compound  space group  functional  bulk modulus [GPa]
monoclinic Fe4Co5Ge  C2/m, #12  r²SCAN  199
trigonal Y2CI2  P-3m1, #164  r2SCAN+rVV10  39
trigonal BaVTeO6  P-31c, #163  r²SCAN  98
hexagonal HfIr3B4  P63/m, #176  r²SCAN  279
hexagonal Sc2InSe  P63/mmc, #194  r²SCAN  74
monoclinic Cu2ZnGeTe2S2  C2, #5  r2SCAN+rVV10  70
orthorhombic Gd(CN2)F  Cmcm, #63  r²SCAN  87
rhombohedral Mg2IrCu3  R-3m, #166  r²SCAN  131
orthorhombic Sc5WRu6  Cmmm, #65  r²SCAN  175
hexagonal NbMnSi  P-62m, #189  r²SCAN  158
monoclinic bismuth chromite  -  r2SCAN+rVV10  151
monoclinic SrYBiSe4  P2/m, #10  r2SCAN+rVV10  43